Simulation summary

formula	theory	formation energy per atom [eV/atom]	expt.
B27 iron monoboride	PBEsol	-0.4	formation enthalpy = -71.1 kJ/mol (orthorhombic, 298.15 K)